Calculated properties

Crystal & Space group & Case & Theory & δ$_{IS}$ (Sb, rel. to InSb) [mm/s] & Quadrupolar coupling constant at the Sb nucleus [mm/s] & Main component V$_{zz}$ of the EFG tensor at Sb [×10²¹ V/m²] & (V$_{xx}$ − V$_{yy}$)/V$_{zz}$ at the Sb site \\
\hline
Ca$_{5}$Sb$_{2}$Te$_{2}$ & #64 & 121Sb Mössbauer spectrum & r²SCAN+rVV10 & 1.57 & 1.88 & -4.28 & 0.36 \\
CeSbN & #129 & 121Sb Mössbauer spectrum & r2SCAN & -1.70 & 14.19 & -32.4 & 0.00 \\
BaMgSbF$_{7}$ & #14 & 121Sb Mössbauer spectrum & r2SCAN & -8.76 & 8.66 & -19.8 & 0.11 \\
Nb5B2Sb & I4/mcm & 121Sb Mössbauer spectrum & r2SCAN & 2.79 & -3.69 & 8.42 & 0.00 \\